crystal, space group, method, remark, formation energy per atom [eV/atom]
rhombohedral CsRhS2, No. 160, RPA@PBEsol, doubtful: it includes the strain energy of another functional's geometry, -0.89